According to r2SCAN shifted to the HSE06 gap, Na3GaCr2S6 (C2/m, #12) has a refractive index at long wavelengths of 2.53, an electronic permittivity of 6.39, a refractive index at 589 nm of 2.74, a birefringence at long wavelengths of 0.257, a birefringence at 589 nm of 0.363 and a Abbe number of 8.0.

According to r2SCAN+rVV10 shifted to the HSE06 gap, TlCuScBr6 (C2, #5) has a refractive index at long wavelengths of 2.29, an electronic permittivity of 5.22, a refractive index at 589 nm of 1.90, a birefringence at long wavelengths of 0.214, a birefringence at 589 nm of 0.399 and an onset of direct absorption at 1 per μm of 1.41 eV.

At the r2SCAN shifted to the HSE06 gap level, K2OsF6 (P-3m1, #164) shows a refractive index at long wavelengths of 1.56, an electronic permittivity of 2.43, a refractive index at 589 nm of 1.58, a birefringence at long wavelengths of 0.031, a birefringence at 589 nm of 0.054 and an onset of direct absorption at 1 per μm of 2.33 eV.

According to r2SCAN shifted to the HSE06 gap, Be2PN3 (Cmc2_1, #36) has a refractive index at long wavelengths of 2.05, an electronic permittivity of 4.19, a refractive index at 589 nm of 2.07, a birefringence at long wavelengths of 0.038, a birefringence at 589 nm of 0.041 and a Abbe number of 60.

At the r2SCAN+U shifted to the HSE06 gap level, K3Ta2MoO9 (C2/m, #12) shows a refractive index at long wavelengths of 2.32, an electronic permittivity of 5.36, a refractive index at 589 nm of 2.51, a birefringence at long wavelengths of 0.033, a birefringence at 589 nm of 0.103 and an onset of direct absorption at 1 per μm of 2.69 eV.

According to r2SCAN shifted to the HSE06 gap, KHPO3F (P2_1, #4) has a refractive index at long wavelengths of 1.47, an electronic permittivity of 2.15, a refractive index at 589 nm of 1.48, a birefringence at long wavelengths of 0.033, a birefringence at 589 nm of 0.034 and a Abbe number of 90.

According to r2SCAN shifted to the HSE06 gap, K3NaZr2O6 (C2/m) has a refractive index at long wavelengths of 1.83, an electronic permittivity of 3.33, a refractive index at 589 nm of 1.85, a birefringence at long wavelengths of 0.049, a birefringence at 589 nm of 0.053 and a Abbe number of 41.

According to r2SCAN+rVV10 shifted to the HSE06 gap, RbNaZnS2 (C2/c, #15) has a refractive index at long wavelengths of 1.97, an electronic permittivity of 3.89, a refractive index at 589 nm of 2.04, a birefringence at long wavelengths of 0.081, a birefringence at 589 nm of 0.087 and a Abbe number of 19.

At the r2SCAN shifted to the HSE06 gap+SOC level, BiCu3Se3 (R-3, #148) shows a refractive index at long wavelengths of 4.70, an electronic permittivity of 22.1, a refractive index at 589 nm of 3.49, a birefringence at long wavelengths of 0.297, a birefringence at 589 nm of 0.855 and an onset of direct absorption at 1 per μm of 0.88 eV.

According to r2SCAN+U shifted to the HSE06 gap, ZnFeGe2O6 (C2/c) has a refractive index at long wavelengths of 1.92, an electronic permittivity of 3.67, a refractive index at 589 nm of 1.96, a birefringence at long wavelengths of 0.040, a birefringence at 589 nm of 0.047 and an onset of direct absorption at 1 per μm of 3.56 eV.

According to r2SCAN+rVV10 shifted to the HSE06 gap, CH6O8P2Pu (P2_1/c, #14) has a refractive index at long wavelengths of 1.76, an electronic permittivity of 3.11, a refractive index at 589 nm of 1.80, a birefringence at long wavelengths of 0.026, a birefringence at 589 nm of 0.033 and a Abbe number of 28.

According to r2SCAN+U shifted to the HSE06 gap, TiVO4 (Cm, #8) has a refractive index at long wavelengths of 2.30, an electronic permittivity of 5.29, a refractive index at 589 nm of 2.42, a birefringence at long wavelengths of 0.243, a birefringence at 589 nm of 0.287 and an onset of direct absorption at 1 per μm of 2.81 eV.

According to r2SCAN shifted to the HSE06 gap, LiRaRhF6 (P312, #149) has a refractive index at long wavelengths of 1.55, an electronic permittivity of 2.39, a refractive index at 589 nm of 1.56, a birefringence at long wavelengths of 0.004, a birefringence at 589 nm of 0.005 and a Abbe number of 59.

According to r2SCAN shifted to the HSE06 gap, Li2ScCl5 (Cmcm, #63) has a refractive index at long wavelengths of 1.72, an electronic permittivity of 2.95, a refractive index at 589 nm of 1.75, a birefringence at long wavelengths of 0.053, a birefringence at 589 nm of 0.059 and a Abbe number of 32.

According to r2SCAN shifted to the HSE06 gap, Na4GaRh3S8 (R-3m, #166) has a refractive index at long wavelengths of 2.76, an electronic permittivity of 7.64, a refractive index at 589 nm of 3.09, a birefringence at long wavelengths of 0.413, a birefringence at 589 nm of 0.538 and an onset of direct absorption at 1 per μm of 2.34 eV.

According to r2SCAN shifted to the HSE06 gap+SOC, half-Heusler LaPdBi has a refractive index at long wavelengths of 4.29, an electronic permittivity of 18.4, a refractive index at 589 nm of 4.03, an onset of direct absorption at 1 per μm of 0.84 eV, a calculated onset above band gap of 0.56 eV and an onset of direct absorption at 10 per μm of 1.18 eV.